Calculations on PaNaRb2Te4 in P2/m with r2SCAN+rVV10 yield an energy spacing of the two uppermost valence bands of 0.07 eV.
Calculations on AgRhRb2H6 in P-3m1 with r2SCAN yield an energy spacing of the two uppermost valence bands of 0.00 eV.
Calculations on BaCu2Te2 in Fddd with r2SCAN+rVV10 yield an energy spacing of the two uppermost valence bands of 0.12 eV.
With r2SCAN, we obtain for Nb2TaO7F in Cmmm an energy spacing of the two uppermost valence bands of 0.15 eV.
With r2SCAN, we obtain for CeYAsO2 in I4mm an energy spacing of the two uppermost valence bands of 0.00 eV.
With r2SCAN, we obtain for Cu4Bi4S9 in Pnma an energy spacing of the two uppermost valence bands of 0.00 eV.
With r2SCAN+rVV10, we obtain for C6H8N4 in Pna21 an energy spacing of the two uppermost valence bands of 0.00 eV.
Calculations on InCdAgF6 in P42nm with r2SCAN yield an energy spacing of the two uppermost valence bands of 0.00 eV.
Calculations on BaHI in P4/nmm with r2SCAN+rVV10 yield an energy spacing of the two uppermost valence bands of 0.93 eV.
Calculations on RhScSr2O5 in Cmc21 with r2SCAN yield an energy spacing of the two uppermost valence bands of 0.00 eV.
Calculations on C16H15ClN2OS in P-1 with r2SCAN+rVV10 yield an energy spacing of the two uppermost valence bands of 0.17 eV.
Calculations on CsKPbBr4 in I4mm with r2SCAN+rVV10 yield an energy spacing of the two uppermost valence bands of 1.06 eV.
With r2SCAN+rVV10, we obtain for Cd3ZnCl8 in R-3m an energy spacing of the two uppermost valence bands of 0.00 eV.
With r2SCAN+rVV10, we obtain for C49H26 in P1 an energy spacing of the two uppermost valence bands of 0.10 eV.
With r2SCAN, we obtain for Er3HoLi4S8 in R-3m an energy spacing of the two uppermost valence bands of 0.03 eV.
Calculations on GaK3O3 in C2/m with r2SCAN yield an energy spacing of the two uppermost valence bands of 0.01 eV.
Calculations on CoYTeO6 in P-31c with r2SCAN+U yield an energy spacing of the two uppermost valence bands of 0.00 eV.
Calculations on IrPS in Pca21 with r2SCAN yield an energy spacing of the two uppermost valence bands of 0.00 eV.
With r2SCAN, we obtain for TlNaP2O7 in P-1 an energy spacing of the two uppermost valence bands of 0.06 eV.
Calculations on CsRbTc2O8 in R-3m with r2SCAN yield an energy spacing of the two uppermost valence bands of 0.00 eV.
Calculations on Tc2MgO8 in P-3m1 with r2SCAN+rVV10 yield an energy spacing of the two uppermost valence bands of 0.00 eV.
Calculations on Cs2AgBaCl5 in Cmc21 with r2SCAN+rVV10 yield an energy spacing of the two uppermost valence bands of 0.00 eV.
With r2SCAN, we obtain for KBaYB6O12 in R3 an energy spacing of the two uppermost valence bands of 0.16 eV.
Calculations on ZnPrSbO in P4/nmm with r2SCAN yield an energy spacing of the two uppermost valence bands of 0.00 eV.